Relaxed structures from a DFT study of these cases:
- an O vacancy with added 2 H near the interface of amorphous SiO2 on amorphous InGaZnO4
- an O vacancy near the interface of amorphous SiO2 on amorphous InGaZnO4

They can include metastable forms and reference structures, such as a clean host or a free molecule. Learned potentials proposed many of the starting structures, and made any amorphous part.

A periodic cell (Ga20H2In20O149Si35Zn20, charge +2), relaxed in r2SCAN:
246
Lattice="11 0 0 0 11 0 0 0 26.3236" pbc="T T T"
O 6.83 4.617 0.015
Si 9.067 10.001 0.137
O 6.611 1.959 0.401
O 1.6 7.508 0.438
O 4.569 3.831 0.506
Zn 8.601 2.333 0.645
Ga 6.165 0.219 0.729
O 9.515 0.541 0.66
O 2.235 2.534 0.725
Zn 0.334 5.801 0.691
O 2.143 10.496 0.72
In 5.255 5.852 0.856
O 9.414 6.084 1.032
O 6.278 7.698 1.26
O 9.507 9.016 1.293
H 10.089 0.562 1.449
Ga 1.711 8.904 1.667
In 8.275 7.477 1.942
Zn 2.945 3.959 2.034
In 2.066 1.083 2.231
O 0.97 4.702 2.231
O 8.974 3.24 2.261
O 6.178 10.663 2.464
Zn 5.122 8.98 2.626
O 4.349 5.355 2.683
O 3.183 8.395 2.697
O 0.183 1.634 2.92
Ga 10.69 3.437 2.864
O 0.924 9.835 3.059
O 5.966 2.712 3.159
O 3.587 10.972 3.224
H 10.914 7.034 3.346
O 2.877 2.638 3.501
Zn 7.85 2.409 3.572
Ga 5.615 4.42 3.763
O 8.176 8.398 3.778
O 7.096 5.522 3.911
Zn 3.803 6.903 3.874
Zn 7.547 10.183 3.925
In 5.172 1.02 4.068
Ga 2.455 9.825 4.13
Zn 0.773 5.672 4.176
O 8.62 0.746 4.25
O 5.291 8.06 4.378
O 10.45 4.231 4.567
In 10.694 0.512 4.682
In 10.075 7.995 4.697
O 2.501 6.016 4.926
Zn 6.941 7.247 5.075
O 1.802 0.468 5.3
Ga 2.646 2.145 5.261
O 6.266 10.73 5.31
O 4.835 4.464 5.434
In 8.478 4.782 5.405
O 7.353 3.009 5.55
O 2.786 8.905 5.636
O 10.646 9.679 5.655
O 8.745 6.793 5.849
O 4.34 1.761 5.884
O 0.309 6.832 6.063
Zn 5.137 9.193 6.06
Ga 3.265 4.897 6.337
In 8.013 1.138 6.434
O 10.194 1.694 6.359
O 1.937 3.491 6.35
Zn 10.938 3.482 6.537
Ga 1.996 7.439 6.497
Ga 5.712 3.428 6.756
O 6.34 7.842 7.028
In 2.09 10.38 7.24
O 9.509 4.646 7.305
O 3.172 6.351 7.431
O 8.316 10.372 7.447
Ga 10.089 6.496 7.487
O 6.193 1.739 7.615
O 6.688 4.832 7.609
Zn 10.173 9.643 7.568
O 4.294 10.064 7.596
Ga 4.56 0.884 7.719
O 4.08 3.812 7.897
Ga 7.627 8.753 7.987
O 2.771 1.214 8.088
O 1.598 8.504 8.063
O 9.32 7.992 8.273
Ga 2.423 2.965 8.446
Zn 5.704 6.547 8.424
O 0.395 10.853 8.438
Zn 10.379 1.483 8.462
O 8.537 2.14 8.478
Ga 8.012 3.965 8.631
O 0.561 3.136 8.75
O 0.471 6.001 8.717
In 2.314 6.925 9.391
Ga 6.836 1.437 9.453
O 4.364 7.614 9.519
O 5.038 0.682 9.694
Ga 10.809 4.592 9.683
O 6.914 9.091 9.656
In 4.815 9.573 9.849
O 6.651 3.271 9.919
Zn 4.857 4.055 9.877
O 8.977 4.91 9.911
Zn 0.93 9.672 10.046
O 3.131 2.989 10.228
O 6.29 6.077 10.405
O 3.511 5.509 10.567
O 2.85 10.116 10.764
O 10.315 10.428 10.833
O 7.658 0.692 10.905
In 3.144 1.115 11.048
O 1.371 7.998 11.032
In 8.394 9.657 11.009
Ga 7.945 5.842 11.208
O 0.553 4.967 11.328
Ga 4.786 6.709 11.329
O 9.76 2.556 11.413
Zn 2.374 4.241 11.531
O 8.955 7.315 11.663
Ga 10.578 0.952 11.876
In 7.728 2.641 11.867
O 1.278 1.653 11.988
O 4.786 8.512 12.027
O 5.672 2.523 12.336
In 0.137 6.924 12.334
Zn 10.552 3.872 12.625
O 7.603 4.65 12.576
In 2.7 8.94 12.747
O 7.599 9.483 12.918
O 3.587 1.12 13.108
O 4.572 5.741 13.073
O 9.909 0.075 13.415
O 2.189 6.882 13.351
Si 5.104 1.552 13.546
O 2.463 4.187 13.461
Ga 5.754 9.208 13.546
O 5.926 0.149 13.633
O 10.221 5.534 13.638
Zn 8.508 7.87 13.582
O 10.408 8.411 13.674
O 1.358 10.184 13.733
Zn 7.897 0.202 13.868
In 5.96 4.243 13.911
Si 3.115 5.647 13.89
In 1.895 2.08 14.029
O 8.203 2.121 14.029
O 10.84 2.709 14.136
Si 10.828 9.905 14.139
O 6.582 7.727 14.387
O 4.055 9.233 14.5
O 5.115 2.551 14.789
Si 9.457 2.583 14.985
Si 9.743 5.494 15.185
O 8.623 6.682 15.388
O 9.082 4.064 15.536
O 3.403 5.691 15.479
O 6.351 5.295 15.567
Si 6.965 6.742 15.628
O 10.359 10.048 15.702
O 2.064 2.073 16.007
O 0.014 5.754 16.127
Si 4.024 9.731 16.068
O 9.725 1.581 16.219
O 5.358 10.632 16.226
O 7.879 10.816 16.392
O 2.718 10.568 16.493
Si 9.492 0.038 16.639
Si 3.559 5.158 17.01
O 6.626 7.438 17.041
O 4.352 3.774 17.052
O 4.198 8.51 17.097
Si 6.49 0.226 17.189
Si 2.439 1.042 17.16
O 6.293 1.821 17.353
O 2.057 5.003 17.625
Si 0.545 5.573 17.63
Si 4.947 2.562 17.91
Si 5.232 7.539 17.87
O 3.772 1.45 18.013
O 4.423 6.152 17.964
O 1.235 0.958 18.244
O 9.875 10.803 18.179
O 0.535 7.058 18.287
O 10.544 4.61 18.48
O 6.45 10.558 18.664
Si 10.866 0.757 19.051
O 10.012 2.122 19.285
O 5.707 8.117 19.321
O 5.38 3.14 19.376
O 2.577 8.175 19.604
Si 10.305 3.633 19.743
Si 1.138 7.433 19.722
Si 5.858 9.654 19.857
O 3.123 4.037 20.34
O 4.344 10.025 20.331
O 0.195 0.076 20.476
O 0.151 8.428 20.534
O 0.642 3.534 20.633
Si 4.702 3.907 20.603
O 1.349 6.065 20.553
O 9.129 4.218 20.739
O 5.236 5.428 20.826
Si 3.314 8.901 20.856
Si 1.775 4.588 21.007
O 6.759 9.855 21.184
Si 0.579 9.777 21.336
O 2.16 9.664 21.703
O 4.03 7.729 21.75
O 4.955 3.089 21.982
Si 4.99 6.463 22.037
Si 8.821 4.043 22.311
O 6.468 6.985 22.425
O 7.538 3.106 22.542
O 1.926 4.659 22.611
O 10.81 9.86 22.747
Si 6.718 10.425 22.712
O 6.064 0.903 22.832
Si 6.092 2.5 22.95
O 8.886 8.081 22.979
O 10.149 3.5 23.061
O 8.282 10.635 23.139
O 8.507 5.459 23.158
O 4.348 5.613 23.301
Si 7.798 6.947 23.288
Si 9.421 9.55 23.454
O 5.961 9.411 23.698
Si 2.888 5.087 23.801
O 5.747 2.96 24.482
O 2.237 6.398 24.546
Si 10.527 3.475 24.633
O 2.913 3.776 24.774
O 0.687 2.392 24.918
O 7.461 7.013 24.903
O 2.941 0.993 25.038
O 2.778 9.138 24.968
O 9.726 9.599 25.055
O 10.835 4.964 25.266
Si 2.232 2.443 25.424
O 9.083 3.172 25.357
Si 2.709 7.588 25.508
In 6.014 8.553 25.51
In 8.655 5.319 25.601
Si 3.147 10.541 25.738
Si 5.877 3.291 26.047
O 4.258 7.272 25.959
O 7.436 10.114 26.249
O 4.711 10.367 26.249

A periodic cell (Ga20H2In20O149Si35Zn20, charge +2), relaxed in r2SCAN:
246
Lattice="11 0 0 0 11 0 0 0 26.3236" pbc="T T T"
O 7.634 9.833 0.249
Si 9.302 9.962 0.182
O 6.798 1.82 0.35
O 1.589 7.489 0.427
Zn 8.867 2.072 0.643
O 4.691 3.632 0.565
Zn 0.426 5.802 0.623
Ga 6.295 0.102 0.697
O 9.725 0.381 0.79
O 2.16 2.538 0.773
In 5.311 5.697 0.816
O 2.137 10.379 0.759
O 9.508 6.005 1.054
O 6.487 7.396 1.115
O 10.044 8.837 1.162
Ga 1.012 8.966 1.533
In 8.399 7.477 1.872
Zn 2.922 3.91 2.037
H 10.658 10.946 2.06
In 1.983 1.04 2.22
O 9.074 3.124 2.244
O 1.002 4.806 2.288
O 6.079 10.919 2.482
O 4.182 5.398 2.607
O 0.381 10.582 2.671
Ga 10.665 3.624 2.944
O 1.839 8.349 3.104
O 5.956 2.873 3.189
Zn 4.921 9.516 3.184
O 3.333 10.72 3.323
O 3.179 2.461 3.447
H 10.489 7.01 3.361
O 0.57 2.117 3.485
Zn 7.799 2.533 3.531
Zn 3.368 7.009 3.585
O 8.072 8.563 3.612
Ga 5.487 4.563 3.74
O 6.996 5.615 3.872
In 4.951 1.218 3.972
Zn 7.42 10.329 3.985
Zn 0.633 5.887 4.101
O 4.95 7.944 4.191
O 8.505 0.866 4.336
Ga 1.983 9.793 4.321
O 10.266 4.481 4.594
In 10.596 0.694 4.682
In 9.839 8.061 4.742
O 2.337 6.106 4.945
Zn 6.711 7.362 4.87
O 5.775 10.549 5.023
Ga 2.517 2.175 5.19
O 10.917 9.698 5.349
O 1.735 0.486 5.383
O 4.75 4.57 5.427
In 8.3 4.964 5.467
O 7.28 3.122 5.598
O 8.453 6.998 5.847
O 2.74 8.941 5.763
O 4.253 1.863 5.917
O 0.135 6.981 6.133
Zn 4.823 9.131 6.062
O 1.86 3.544 6.267
Ga 3.159 4.966 6.28
O 10.176 1.846 6.381
Zn 10.864 3.673 6.427
In 8.058 1.339 6.506
Ga 1.867 7.48 6.536
Ga 5.621 3.475 6.718
O 8.319 10.28 6.846
O 6.158 7.912 6.937
O 9.428 4.789 7.314
In 2.07 10.438 7.333
Zn 10.162 9.706 7.37
O 3.001 6.351 7.455
O 6.171 1.747 7.614
O 6.619 4.89 7.608
Ga 10.05 6.586 7.619
Ga 4.501 0.96 7.692
Ga 7.552 8.835 7.741
O 4.233 10.138 7.663
O 4.024 3.867 7.884
O 2.719 1.275 8.158
O 9.249 8.141 8.221
O 1.514 8.563 8.157
O 0.273 10.904 8.344
Zn 5.697 6.598 8.396
Zn 10.407 1.607 8.456
O 8.52 2.202 8.494
Ga 2.392 3.037 8.454
Ga 7.955 4.032 8.634
O 0.544 3.234 8.741
O 0.398 6.09 8.822
In 2.307 6.958 9.427
O 6.923 9.349 9.416
Ga 6.74 1.495 9.497
O 4.365 7.647 9.484
O 4.982 0.754 9.72
Ga 10.783 4.623 9.74
Zn 4.812 4.096 9.847
In 4.792 9.62 9.801
O 6.607 3.338 9.908
O 8.951 4.924 9.93
Zn 0.891 9.641 10.006
O 3.106 3.04 10.233
O 6.335 6.206 10.398
O 3.531 5.551 10.573
O 2.818 10.137 10.714
O 10.316 10.453 10.791
O 7.669 0.753 10.882
In 8.381 9.689 10.887
In 3.126 1.139 11.016
O 1.386 8.012 11.076
Ga 7.954 5.891 11.226
Ga 4.808 6.747 11.327
O 9.797 2.588 11.403
O 0.57 4.984 11.36
Zn 2.397 4.277 11.553
O 8.996 7.348 11.634
Ga 10.592 0.962 11.855
In 7.769 2.694 11.864
O 1.285 1.668 11.99
O 4.79 8.554 11.996
O 5.718 2.53 12.329
In 0.159 6.929 12.372
O 7.598 4.688 12.573
Zn 10.607 3.868 12.665
In 2.71 8.961 12.734
O 7.586 9.507 12.793
O 3.616 1.124 13.069
O 4.589 5.769 13.066
O 9.921 0.078 13.386
O 2.207 6.899 13.379
Si 5.126 1.562 13.528
O 2.485 4.2 13.471
Zn 8.526 7.934 13.538
Ga 5.77 9.231 13.522
O 5.95 0.161 13.653
O 10.236 5.536 13.655
O 10.419 8.429 13.68
O 1.374 10.21 13.717
Zn 7.921 0.22 13.766
In 5.963 4.257 13.911
Si 3.138 5.662 13.902
In 1.928 2.067 14.03
O 8.232 2.132 14.009
Si 10.847 9.925 14.131
O 10.866 2.694 14.161
O 6.658 7.779 14.361
O 4.085 9.227 14.487
O 5.109 2.565 14.768
Si 9.47 2.581 14.997
Si 9.761 5.497 15.207
O 8.66 6.697 15.407
O 9.091 4.065 15.535
O 6.372 5.338 15.536
O 3.45 5.676 15.483
Si 7.006 6.776 15.612
O 10.396 10.073 15.69
O 2.11 2.07 16.003
O 0.04 5.726 16.147
Si 4.053 9.704 16.066
O 9.712 1.578 16.232
O 5.401 10.574 16.254
O 7.913 10.767 16.432
O 2.755 10.562 16.464
Si 9.514 0.027 16.651
O 4.418 3.751 17.048
Si 3.608 5.125 17.011
O 6.633 7.471 17.014
Si 2.484 1.029 17.149
O 4.184 8.47 17.087
Si 6.526 0.181 17.221
O 6.33 1.781 17.352
O 2.106 4.951 17.613
Si 0.594 5.52 17.642
Si 4.995 2.536 17.916
Si 5.246 7.524 17.859
O 3.813 1.43 18.007
O 4.468 6.121 17.963
O 1.282 0.932 18.227
O 9.933 10.762 18.176
O 0.595 6.992 18.321
O 10.606 4.542 18.486
O 6.484 10.54 18.71
Si 10.93 0.704 19.052
O 10.074 2.06 19.295
O 5.731 8.086 19.309
O 5.426 3.108 19.381
O 2.64 8.093 19.641
Si 10.368 3.569 19.754
Si 1.194 7.366 19.759
Si 5.893 9.607 19.883
O 3.178 4.005 20.362
O 4.379 9.977 20.351
O 0.286 0.017 20.463
O 0.206 8.376 20.549
Si 4.758 3.861 20.624
O 1.387 6.008 20.61
O 0.702 3.477 20.652
O 9.174 4.129 20.731
O 5.303 5.376 20.86
Si 3.373 8.836 20.887
Si 1.83 4.529 21.049
O 6.779 9.738 21.228
Si 0.645 9.724 21.345
O 2.218 9.595 21.731
O 4.109 7.68 21.783
O 5.008 3.021 21.988
Si 5.062 6.408 22.076
Si 8.873 3.957 22.305
O 6.534 6.934 22.468
O 7.586 3.027 22.558
O 1.998 4.574 22.654
O 10.871 9.83 22.746
Si 6.782 10.348 22.743
O 6.101 0.814 22.803
O 8.958 8.033 22.938
Si 6.139 2.409 22.952
O 10.198 3.404 23.054
O 8.595 5.388 23.102
O 8.354 10.599 23.107
O 4.413 5.555 23.335
Si 7.904 6.87 23.273
Si 9.477 9.499 23.433
Si 2.95 5.04 23.845
O 6.108 9.371 23.825
O 5.78 2.821 24.489
Si 10.607 3.398 24.619
O 2.301 6.36 24.567
O 0.789 2.326 24.866
O 2.986 3.75 24.854
O 7.615 6.914 24.887
O 2.849 9.088 24.991
O 9.765 9.54 25.031
O 3.04 0.948 25.186
O 10.909 4.896 25.241
O 9.199 3.077 25.395
Si 2.295 2.4 25.465
In 8.725 5.209 25.64
Si 2.745 7.55 25.556
In 6.128 8.391 25.579
Si 3.212 10.451 25.829
O 4.277 7.2 26.044
Si 5.994 3.134 26.053
O 6.895 4.495 26.283
O 4.791 10.26 26.306

A periodic cell (Ga20H2In20O149Si35Zn20), relaxed in r2SCAN:
246
Lattice="11 0 0 0 11 0 0 0 26.3236" pbc="T T T"
Si 9.092 10.051 0.073
O 6.72 1.936 0.395
O 1.588 7.57 0.36
O 9.627 0.477 0.466
O 4.592 3.697 0.53
Zn 8.829 2.151 0.616
Ga 6.213 0.215 0.706
O 2.139 2.595 0.739
Zn 0.347 5.86 0.673
O 2.177 10.534 0.696
In 5.155 5.815 0.784
O 9.445 6.152 1.082
O 6.18 7.685 1.269
O 9.532 9.002 1.297
Ga 1.73 8.942 1.617
Zn 2.935 3.963 2.044
H 9.93 9.499 2.028
In 2.016 1.101 2.213
O 9.023 3.268 2.181
O 0.991 4.785 2.239
In 8.009 7.091 2.21
O 6.131 10.703 2.455
Zn 5.099 8.982 2.583
O 4.297 5.367 2.666
O 3.124 8.407 2.717
Ga 10.69 3.533 2.866
O 0.864 9.872 2.992
O 0.328 1.828 3.151
O 6.009 2.778 3.154
O 3.533 10.967 3.214
H 0.013 7.17 3.404
Zn 7.878 2.431 3.472
O 3.041 2.611 3.476
Ga 5.617 4.482 3.716
O 7.128 5.633 3.807
O 8.217 8.474 3.776
Zn 3.805 6.916 3.852
Zn 7.491 10.236 3.885
In 5.105 1.097 4
Zn 0.792 5.773 4.108
Ga 2.398 9.827 4.107
O 8.606 0.789 4.237
O 5.277 8.103 4.379
O 10.442 4.362 4.565
In 10.672 0.582 4.706
In 10.062 8.043 4.747
O 2.481 6.089 4.951
Zn 6.923 7.348 5.132
Ga 2.626 2.179 5.218
O 1.793 0.505 5.317
O 6.232 10.818 5.29
O 4.863 4.572 5.42
In 8.479 4.84 5.389
O 7.329 3.092 5.566
O 2.735 8.95 5.648
O 10.667 9.74 5.682
O 4.324 1.827 5.889
O 8.703 6.851 5.889
Zn 5.105 9.273 6.017
O 0.278 6.904 6.135
O 1.931 3.526 6.329
Ga 3.26 4.94 6.313
In 7.95 1.176 6.381
O 10.148 1.778 6.362
Zn 10.926 3.562 6.481
Ga 1.979 7.483 6.521
Ga 5.711 3.478 6.724
O 6.297 7.903 7.04
In 2.058 10.434 7.222
O 9.494 4.7 7.333
O 3.127 6.365 7.453
Ga 10.059 6.553 7.533
O 8.272 10.438 7.465
O 6.18 1.787 7.623
Zn 10.127 9.722 7.57
O 4.285 10.11 7.587
Ga 4.547 0.936 7.68
O 6.652 4.876 7.661
O 4.069 3.853 7.885
Ga 7.598 8.804 7.976
O 2.768 1.237 8.139
O 1.628 8.564 8.132
O 9.294 8.063 8.311
Zn 10.366 1.551 8.412
Ga 2.418 3.003 8.425
Zn 5.704 6.563 8.421
O 0.371 10.911 8.436
O 8.519 2.174 8.496
Ga 8.006 3.995 8.626
O 0.565 3.183 8.747
O 0.429 6.077 8.787
Ga 6.845 1.451 9.441
In 2.32 6.931 9.406
O 4.374 7.618 9.525
O 5.046 0.704 9.699
Ga 10.805 4.615 9.686
O 6.888 9.107 9.655
Zn 4.857 4.077 9.835
In 4.791 9.596 9.78
O 6.646 3.285 9.942
O 8.972 4.892 9.951
Zn 0.948 9.647 9.982
O 3.135 3.015 10.223
O 6.306 6.103 10.439
O 3.519 5.527 10.588
O 2.855 10.117 10.753
O 10.342 10.372 10.845
O 7.676 0.7 10.908
In 3.158 1.122 10.997
In 8.402 9.648 10.959
O 1.391 8.001 11.069
Ga 7.95 5.843 11.23
O 0.563 4.958 11.341
Ga 4.796 6.723 11.332
O 9.782 2.537 11.428
Zn 2.389 4.244 11.534
O 8.98 7.303 11.678
Ga 10.596 0.921 11.839
In 7.747 2.67 11.835
O 1.291 1.631 11.982
O 4.775 8.504 12.048
In 0.144 6.91 12.335
O 5.706 2.52 12.366
Zn 10.591 3.842 12.631
O 7.613 4.653 12.605
In 2.697 8.937 12.722
O 7.594 9.472 12.874
O 3.604 1.109 13.078
O 4.575 5.731 13.094
O 9.93 0.067 13.405
O 2.187 6.869 13.38
Si 5.11 1.539 13.55
O 2.468 4.169 13.471
Ga 5.757 9.201 13.537
O 10.236 5.509 13.645
Zn 8.518 7.882 13.572
O 5.934 0.137 13.653
Zn 7.912 0.215 13.739
O 10.418 8.399 13.689
O 1.373 10.177 13.757
In 5.954 4.224 13.905
Si 3.115 5.633 13.899
In 1.91 2.039 14.015
O 8.218 2.111 14.023
Si 10.838 9.897 14.137
O 10.861 2.694 14.161
O 6.614 7.745 14.408
O 4.062 9.221 14.506
O 5.093 2.534 14.798
Si 9.465 2.56 14.986
Si 9.752 5.468 15.185
O 8.639 6.658 15.399
O 9.09 4.041 15.545
O 3.401 5.667 15.493
O 6.351 5.289 15.557
Si 6.983 6.728 15.628
O 10.36 10.037 15.699
O 2.063 2.018 16.004
O 0.025 5.723 16.13
Si 4.034 9.702 16.07
O 9.715 1.56 16.228
O 5.356 10.614 16.246
O 7.881 10.779 16.436
O 2.723 10.522 16.517
Si 9.488 0.013 16.641
Si 3.566 5.135 17.019
O 4.357 3.751 17.067
O 6.644 7.404 17.055
O 4.215 8.473 17.092
Si 6.493 0.202 17.205
Si 2.445 1.002 17.165
O 6.298 1.8 17.36
O 2.065 4.977 17.639
Si 0.548 5.534 17.632
Si 4.951 2.536 17.919
Si 5.248 7.511 17.874
O 3.777 1.423 18.014
O 4.432 6.127 17.974
O 9.898 10.755 18.174
O 1.255 0.914 18.266
O 0.52 7.015 18.299
O 10.549 4.557 18.465
O 6.439 10.545 18.683
Si 10.877 0.703 19.058
O 10.025 2.068 19.274
O 5.713 8.096 19.324
O 5.383 3.101 19.387
O 2.56 8.163 19.589
Si 10.304 3.582 19.732
Si 1.139 7.392 19.728
Si 5.858 9.631 19.873
O 4.338 9.998 20.331
O 3.122 3.961 20.36
O 0.18 0.017 20.486
O 1.386 6.021 20.54
O 0.642 3.498 20.621
Si 4.705 3.858 20.625
O 0.148 8.37 20.554
O 9.113 4.146 20.702
O 5.215 5.39 20.817
Si 3.303 8.876 20.849
Si 1.78 4.538 21.015
O 6.764 9.828 21.19
Si 0.564 9.723 21.36
O 4.012 7.694 21.721
O 2.151 9.632 21.702
O 4.976 3.044 21.995
Si 4.977 6.435 22.027
Si 8.81 3.998 22.286
O 6.446 6.963 22.396
O 7.558 3.02 22.519
O 1.914 4.616 22.616
Si 6.726 10.373 22.733
O 6.071 0.85 22.838
O 10.8 9.793 22.77
O 8.868 8.013 22.871
Si 6.111 2.447 22.972
O 10.154 3.503 23.035
O 8.469 5.414 23.054
Si 7.788 6.885 23.248
O 8.292 10.563 23.166
O 4.323 5.595 23.28
Si 9.403 9.435 23.458
O 5.96 9.352 23.692
Si 2.848 5.137 23.799
O 2.192 6.511 24.412
O 5.771 2.91 24.492
Si 10.529 3.531 24.614
O 2.888 3.892 24.846
O 0.707 2.458 24.859
O 7.483 6.964 24.857
O 2.774 9.224 24.913
O 2.954 1.082 25.048
O 9.659 9.334 25.058
O 10.844 5.027 25.229
Si 2.219 2.517 25.444
O 9.109 3.223 25.369
Si 2.685 7.663 25.422
In 6.045 8.513 25.53
In 8.653 5.327 25.703
Si 3.177 10.608 25.713
O 4.215 7.281 25.864
Si 5.928 3.236 26.072
O 4.737 10.422 26.192
O 6.796 4.623 26.308
O 7.442 10.035 26.27

A periodic cell (Ga20H2In20O149Si35Zn20), relaxed in r2SCAN:
246
Lattice="11 0 0 0 11 0 0 0 26.3236" pbc="T T T"
O 7.59 9.833 0.214
Si 9.258 9.916 0.187
O 6.787 1.813 0.331
O 1.55 7.513 0.392
Zn 8.849 2.054 0.65
O 4.658 3.596 0.551
Zn 0.419 5.824 0.633
Ga 6.269 0.102 0.705
O 9.692 0.357 0.734
O 2.125 2.55 0.783
In 5.253 5.687 0.817
O 2.128 10.384 0.75
O 9.511 5.979 1.116
O 6.476 7.363 1.1
O 9.986 8.807 1.18
Ga 0.973 8.982 1.537
In 8.343 7.391 1.987
H 10.63 10.964 2.014
Zn 2.888 3.92 2.079
In 1.98 1.039 2.239
O 9.062 3.143 2.222
O 0.997 4.828 2.285
O 6.062 10.915 2.487
O 4.16 5.404 2.619
O 0.351 10.595 2.62
Ga 10.652 3.643 2.935
O 1.814 8.342 3.088
O 5.967 2.916 3.186
Zn 4.869 9.523 3.179
H 10.482 7.042 3.42
O 3.289 10.717 3.355
O 0.555 2.132 3.46
O 3.183 2.474 3.467
Zn 7.803 2.539 3.537
Zn 3.359 7.036 3.571
Ga 5.513 4.613 3.736
O 8.049 8.548 3.691
O 7.041 5.673 3.866
In 4.966 1.245 3.974
Zn 7.408 10.337 4.005
Zn 0.633 5.926 4.081
O 4.944 7.957 4.204
O 8.514 0.875 4.324
Ga 1.917 9.777 4.342
O 10.281 4.506 4.593
In 10.605 0.723 4.688
In 9.831 8.105 4.804
Zn 6.706 7.377 4.922
O 2.325 6.14 4.957
O 5.776 10.588 5.051
Ga 2.552 2.204 5.22
O 0.031 9.712 5.272
O 1.748 0.548 5.426
O 4.782 4.622 5.434
In 8.315 4.97 5.483
O 7.285 3.126 5.616
O 2.748 8.96 5.775
O 4.296 1.912 5.951
O 8.498 6.999 5.965
Zn 4.814 9.149 6.043
O 0.136 7.033 6.189
O 1.889 3.571 6.308
Ga 3.177 5.003 6.268
O 10.165 1.881 6.383
Zn 10.886 3.698 6.407
In 8.055 1.314 6.505
Ga 1.877 7.505 6.552
Ga 5.63 3.473 6.712
O 8.396 10.226 6.755
O 6.151 7.909 6.922
O 9.444 4.771 7.349
In 2.101 10.476 7.324
Zn 10.192 9.704 7.436
O 3.01 6.369 7.467
O 6.633 4.881 7.636
Ga 10.014 6.606 7.635
Ga 4.545 0.97 7.713
O 6.212 1.736 7.661
Ga 7.568 8.831 7.688
O 4.257 10.153 7.675
O 4.058 3.896 7.902
O 2.773 1.287 8.229
O 1.547 8.597 8.195
O 9.24 8.167 8.332
O 0.308 10.939 8.329
Zn 10.44 1.638 8.428
Zn 5.692 6.581 8.37
O 8.537 2.155 8.541
Ga 2.423 3.064 8.452
Ga 7.983 4.005 8.629
O 0.579 3.243 8.77
O 0.377 6.125 8.855
O 6.942 9.463 9.335
In 2.318 6.952 9.434
O 4.387 7.646 9.487
Ga 6.813 1.442 9.555
Ga 10.798 4.629 9.744
O 5.04 0.746 9.782
Zn 4.848 4.092 9.827
In 4.813 9.62 9.786
O 6.645 3.316 9.935
O 8.957 4.889 9.966
Zn 0.957 9.635 9.981
O 3.144 3.056 10.248
O 6.362 6.24 10.405
O 3.554 5.558 10.587
O 2.846 10.136 10.732
O 10.357 10.416 10.749
In 8.467 9.543 10.765
O 7.747 0.752 11.015
In 3.158 1.143 10.988
O 1.42 8.011 11.102
Ga 7.975 5.917 11.214
Ga 4.822 6.753 11.322
O 9.845 2.614 11.385
O 0.604 4.989 11.366
Zn 2.434 4.279 11.56
O 9.05 7.358 11.6
Ga 10.602 0.955 11.77
In 7.811 2.817 11.816
O 1.302 1.642 11.974
O 4.784 8.536 12.015
O 5.762 2.566 12.363
In 0.184 6.918 12.37
O 7.601 4.765 12.602
O 7.55 9.441 12.642
Zn 10.688 3.847 12.67
In 2.714 8.966 12.723
O 3.646 1.144 13.06
O 4.587 5.766 13.09
O 9.935 0.081 13.314
Zn 7.915 0.287 13.269
O 2.203 6.899 13.414
Si 5.157 1.568 13.531
O 2.482 4.193 13.487
Zn 8.533 7.971 13.509
Ga 5.786 9.238 13.499
O 5.973 0.155 13.615
O 10.248 5.521 13.649
O 10.421 8.434 13.66
O 1.381 10.219 13.74
O 8.244 2.131 13.928
In 5.964 4.256 13.914
Si 3.135 5.656 13.912
In 1.928 2.01 14.008
Si 10.836 9.94 14.095
O 10.88 2.674 14.178
O 6.716 7.845 14.407
O 4.1 9.239 14.489
O 5.14 2.546 14.793
Si 9.449 2.548 14.953
Si 9.759 5.463 15.191
O 8.682 6.674 15.429
O 9.071 4.036 15.503
O 6.356 5.374 15.526
O 3.437 5.676 15.5
Si 7.034 6.79 15.622
O 10.359 10.076 15.647
O 2.131 2.048 15.987
O 0.043 5.665 16.14
Si 4.069 9.708 16.061
O 9.651 1.558 16.209
O 5.393 10.607 16.262
O 2.76 10.542 16.49
Si 9.492 0.007 16.638
O 7.904 10.702 16.56
Si 3.611 5.127 17.018
O 6.662 7.452 17.047
Si 2.505 1.023 17.144
O 4.429 3.758 17.053
O 4.215 8.468 17.078
Si 6.516 0.182 17.251
O 6.352 1.79 17.369
O 2.112 4.943 17.633
Si 0.589 5.485 17.636
Si 5.01 2.54 17.912
Si 5.261 7.519 17.863
O 3.833 1.431 18
O 4.467 6.124 17.973
O 10.003 10.731 18.14
O 1.32 0.956 18.244
O 0.562 6.963 18.311
O 10.61 4.501 18.482
O 6.398 10.57 18.75
Si 10.959 0.68 19.035
O 10.079 2.019 19.286
O 5.717 8.085 19.321
O 5.423 3.111 19.383
O 2.599 8.071 19.64
Si 10.367 3.527 19.749
Si 1.153 7.341 19.751
Si 5.849 9.604 19.907
O 3.17 4.013 20.362
O 4.332 9.947 20.383
O 0.304 10.986 20.448
O 0.163 8.351 20.54
O 0.701 3.444 20.649
Si 4.748 3.852 20.629
O 1.343 5.982 20.6
O 9.162 4.075 20.708
O 5.308 5.358 20.871
Si 3.332 8.794 20.899
Si 1.813 4.514 21.051
O 6.749 9.731 21.239
Si 0.61 9.693 21.346
O 4.07 7.633 21.777
O 2.174 9.536 21.752
O 4.984 2.994 21.98
Si 5.047 6.384 22.09
Si 8.85 3.936 22.287
O 7.564 3.001 22.534
O 6.502 6.936 22.483
O 1.978 4.571 22.65
O 10.823 9.824 22.734
O 6.072 0.797 22.806
Si 6.751 10.329 22.761
O 8.927 8.022 22.904
Si 6.118 2.393 22.954
O 10.172 3.397 23.05
O 8.568 5.383 23.014
O 8.322 10.582 23.125
O 4.391 5.527 23.335
Si 7.891 6.845 23.263
Si 9.441 9.473 23.442
O 6.072 9.343 23.822
Si 2.917 5.051 23.851
O 5.76 2.816 24.478
O 2.274 6.395 24.522
Si 10.576 3.416 24.622
O 0.764 2.349 24.863
O 2.946 3.773 24.864
O 7.629 6.884 24.874
O 2.825 9.112 24.966
O 9.733 9.475 25.032
O 3.008 0.968 25.175
O 10.875 4.918 25.229
O 9.175 3.085 25.399
Si 2.265 2.416 25.484
Si 2.716 7.574 25.536
In 6.121 8.378 25.596
In 8.702 5.208 25.719
Si 3.19 10.468 25.823
O 4.243 7.205 26.016
Si 5.969 3.123 26.052
O 6.853 4.492 26.266
O 4.77 10.28 26.28
